{"formula": "tetragonal Ga₂TeS", "sg": "P4/mmm", "case": "pressurized to 2 GPa", "xc": "r2SCAN meta-GGA", "mean atomic volume [Å³ per atom]": 21.1}